With r²SCAN ΔSCF on r²SCAN+rVV10 geometries, we obtain for a surface Zn atom (bonded to 4 O, and to O of the adsorbate; 1.3 Å below the adsorbate-free surface's top heavy atom) beside reacted hexafluoroacetylacetone (enol) (split into C5HF6O2 (on Zn) and H (on O)) on hydroxylated wurtzite ZnO(10-10) slab with surface densities of 3.0 terminal OH, 3.0 bridging OH and 3.0 H2O per nm² (adsorbed at a surface density of 0.75 × 10¹⁴ per cm²) (remark: its lab check passed, but had no case like this; its calibration, in a metal, may not carry over; other products may be lower) a Zn 2p3/2 BE (vs. E_vac of the adsorbate-free surface, one-point calibration to experiment) of 1026.03 eV.